{"formula": "SnSi6Ge5", "sg": "P1", "xc": "MACE-MPA-0 (machine-learned potential)", "bulk modulus [GPa]": 52}
{"formula": "V4AuAsN2", "sg": "P-6m2", "xc": "DFT (PBEsol)", "bulk modulus [GPa]": 222}
{"formula": "TiZrGe", "sg": "I4/mmm, #139", "xc": "DFT (PBEsol)", "bulk modulus [GPa]": 137}
{"formula": "NiRu2Mo", "sg": "Imm2, #44", "xc": "DFT (PBEsol)", "bulk modulus [GPa]": 296}
{"formula": "La2LuNiAl3Ge2", "sg": "Amm2", "xc": "PET-OMat-S (machine-learned potential)", "bulk modulus [GPa]": 75}
{"formula": "Ni4TiZr3Ge4", "sg": "P-43m, #215", "xc": "r2SCAN meta-GGA", "bulk modulus [GPa]": 151}
{"formula": "HfZr7Au8In4", "sg": "Amm2", "xc": "DFT (PBEsol)", "bulk modulus [GPa]": 141}
{"formula": "Ni3AgCu4", "sg": "Pmm2", "xc": "EAM (force field)", "bulk modulus [GPa]": 117}